V (Im3̄m), F–vacancy complex, F adjacent to 5 V by r²SCAN (remark: not checked against measurements; run without spin, though r2SCAN would give the crystal moments) → ZPE-uncorrected E_bind(F_i–vacancy) with attraction taken as positive 1.28 eV, Eb of interstitial F to the vacancy (with ZPE, Eb > 0 for attraction) 1.29 eV
HfC (Fm3̄m), F bound to the Hf vacancy, F environment: 5 Hf + 1 C, off-lattice host C by RPBE on rescaled r2SCAN geometries (remark: not checked against measurements; the lone vacancy reconstructs, with host C displaced off the lattice sites) → ZPE-uncorrected E_bind(F_i–vacancy) with attraction taken as positive 5.15 eV, F–vacancy binding energy (relative to interstitial F, positive for attraction, with r2SCAN ZPE correction) 5.16 eV
NbB₂ (P6/mmm), F bound to the B vacancy, F adjacent to 1 B by r²SCAN (remark: not checked against measurements; the real crystal is probably full of vacancies, unlike this ideal one) → ZPE-uncorrected E_bind(F_i–vacancy) with attraction taken as positive 2.23 eV, Eb of interstitial F to the vacancy (with ZPE, Eb > 0 for attraction) 2.24 eV
Ta₂C (P3̄m1), F bound to the Ta vacancy, F adjacent to 3 Ta by r²SCAN (remark: not checked against measurements) → ZPE-uncorrected E_bind(F_i–vacancy) with attraction taken as positive 2.85 eV, Eb of interstitial F to the vacancy (with ZPE, Eb > 0 for attraction) 2.89 eV
TiC (Fm-3m), F trapped at a vacancy of Ti, F next to 5 Ti and 2 C, host C displaced off the lattice sites by RPBE on rescaled r2SCAN geometries (remark: not checked against measurements; the lone vacancy reconstructs, with host C displaced off the lattice sites) → ZPE-uncorrected E_bind(F_i–vacancy) with attraction taken as positive 3.31 eV, F–vacancy binding energy (relative to interstitial F, positive for attraction, with r2SCAN ZPE correction) 3.30 eV